Task: estimate the r2SCAN+U result for a neutral In vacancy in InWO4 [Cmmm] (In-rich).
Answer: change in total magnetic moment -3 μ_B

Q: What does r²SCAN give for BaRu4Sb12 (211) [Im-3] (top layer Sb, then Sb and BaRu2)?
A: The work function is 4.01 eV.

Q: What does HSE06 give for Se on As's site next to a vacancy of As in zinc-blende GaAs [F-43m] (remark: the host may rearrange around Se_As–v_As(0); Se_As–v_As can rearrange into a lower defect)?
A: The E(2+/0) - E_VBM is 0.48 eV and the E_CBM - E(2+/0) is 0.87 eV.

Q: What does r2SCAN with HSE06 band edges give for a Zr_Lu center in scheelite-type LuVO4 (remark: further charges may be stable)?
A: The E(+/0) - E_VBM is 3.34 eV and the E_CBM - E(+/0) is 0.84 eV.

Task: estimate the r²SCAN result for Be2Ge2As3P (110) [C2] (top layer a half-occupied layer of As, then Be, As and Ge, from the bulk band edges).
Answer: electron affinity 3.68 eV

Q: What does r2SCAN with HSE06 band edges give for a N_O center in K2NiF4-type Ba2SnO4 (on the 4c site with fractional coordinates (0, 0.5, 0))?
A: The luminescence band width at 300 K for capture of a hole by the defect with charge -1 is 0.55 eV.

Q: What does r²SCAN give for a random substitutional alloy of Al3NiC3 [R-3m]?
A: The mean absolute spin magnetic moment within Ni atomic spheres is 0.28 μ_B.

Task: estimate the r2SCAN+rVV10 with HSE06 band edges result for a F_Se center in BaYAgSe3 [Cmcm] (8f position, fractional coordinates 0, 0.36, 0.05, synthesis conditions most favouring the defect).
Answer: ΔEf(q = +1) with the Fermi energy at the VBM 0.92 eV and ΔEf(q = -1) with the Fermi energy at the VBM 4.60 eV